Computed values

low-cristobalite SiO2(101) (single-silanol coverage: 4.9 nm⁻²), band of the O-H stretch of OH bonded to Si (one mode per cell) at the reacting site after the step O-SiMe3* + SiCl4 → O-SiCl3* + SiMe3Cl (earlier: SiMe3(NMe2) binds at O-H and loses NMe2 as HNMe2), in-plane cell area of 1.6 nm² by HSE06-D3(BJ) (remark: the product may have lower forms) → ⟨d⟩ of the stretching bonds 0.957 angstrom
monoclinic HfO2(-111) bearing 2.3 terminal OH and 2.3 bridging OH per nm² (hydroxylated), reaction O-H* + GeF4 → O-GeF3* + HF (first ligand exchange), in-plane supercell area of 1.31 nm² by rev-vdW-DF2//r2SCAN+rVV10 (remark: not checked against measurements) → reaction energy from separated reactants to separated products -1.52 eV, reaction energy ΔEr before product desorption, referenced to the separated reactants -2.19 eV, volatile by-product desorption energy 0.67 eV